crystal & space group & system & method & remark & result \\
\hline
Cr₃Se₄ & P-1 & Ti(Cr) (site 1 of 2), 1 in 12 & PBEsol & - & DOS within ~0.4 eV of EF 0.547 states/eV per atom; spin polarisation of the electronic states near the Fermi level -10.64 %; net magnetic moment of the simulation cell (spin only) 1.643 μB; maximum spin magnetic moment on a single atom 2.761 μB \\
WPt₆In & P4/mmm & neutral W(In), 32-atom cell & r²SCAN & - & DOS within ~0.4 eV of EF 0.786 states/eV per atom \\
Ba₂Au & I4/mcm & neutral V(Ba), 24-atom cell & HISS & - & DOS within ~0.4 eV of EF 0.765 states/eV per atom \\
Pd₆Sn₂Te & P-62m & - & mTASK & - & DOS within ~0.4 eV of EF 0.325 states/eV per atom \\
MgCoAs & Pnma & - & HSE06 & - & DOS within ~0.4 eV of EF 0.416 states/eV per atom \\
Pd₂InF₈ & C2/m & - & PBEsol & - & DOS within ~0.4 eV of EF 0.247 states/eV per atom \\
FeCoPt6Cu8 & P-1 & - & HISS & - & DOS within ~0.4 eV of EF 0.231 states/eV per atom; spin polarisation of the electronic states near the Fermi level -1.20 %; maximum spin magnetic moment on a single atom 3.526 μB \\
Sc3Ta2NbC6 & C2/m & - & r²SCAN & - & DOS within ~0.4 eV of EF 0.140 states/eV per atom \\
HfWCr₄ & F-43m & Ti(Cr), 1 in 16 & HSE06 & - & DOS within ~0.4 eV of EF 0.501 states/eV per atom \\
PtAu7 & Fm-3m & - & r²SCAN & - & DOS within ~0.4 eV of EF 0.262 states/eV per atom \\
TiRuNiAl & F-43m & neutral Al(Ru), 32-atom cell & PBEsol & - & DOS within ~0.4 eV of EF 0.670 states/eV per atom \\
ScZr₆N₈ & Fm-3m & - & r²SCAN+D3(BJ)-ATM & doubtful & DOS within ~0.4 eV of EF 0.166 states/eV per atom \\